Calculated properties

DFT (r2SCAN) gives monoclinic Ge4Si (C2/m) a d_min (non-H atoms only) of 2.358 Å.